With r2SCAN+rVV10 on rescaled rev-vdW-DF2 geometries, we obtain for one Ti atom replacing one Si atom 2.5 Å under the Si-terminated (112) face of MoSi2 in its tetragonal form (remark: the same calculation in rev-vdW-DF2 missed its lab check on pure metals) a substitution energy (Ti taken from solid Ti, Si returned to solid Si) of 0.18 eV and a segregation energy (from the like site 4.4 Å deep, negative if this site is favored) of -0.40 eV.
With r2SCAN+rVV10 on rescaled rev-vdW-DF2 geometries, we obtain for one carbon atom incorporated on the nickel sublattice of NiSi at 4.0 Å below the Ni/Si-terminated (111) face (carbon atom shifts off its nominal site on relaxing, crystal axes b < a < c) (remark: the same calculation in rev-vdW-DF2 missed its lab check on pure metals) a substitution energy (C taken from gaseous CH4 minus 2 H2, Ni returned to ferromagnetic solid Ni) of 4.20 eV.
With RPBE on rescaled rev-vdW-DF2 geometries, we obtain for substitutional N on the Ti site 4.2 Å below the Si-terminated C49-TiSi2(021) surface (axes a < c < b, N relaxes off the site) (remark: the same calculation in rev-vdW-DF2 missed its lab check on pure metals; the real surface would probably be partly covered by its own adatoms) a substitution energy (N taken from gaseous NH3 minus 3/2 H2, Ti returned to solid Ti) of 3.77 eV and a segregation energy (from the like site 4.5 Å deep, negative if this site is favored) of -0.31 eV.
With RPBE on rescaled rev-vdW-DF2 geometries, we obtain for a single Hf dopant replacing a host atom 4.1 Å under the Cu(111) surface (remark: the same calculation in rev-vdW-DF2 missed its lab check on pure metals) a substitution energy (Hf taken from solid Hf, Cu returned to solid Cu) of 0.27 eV.